DFT results

According to HISS, CoN$_{3}$Ra (#12) has a theoretical band-gap energy of 0.98 eV.

According to HSE, a (101) slab of germanium (#136) (9.7 Å slab, dangling bonds saturated with H) has a theoretical band-gap energy of 2.13 eV.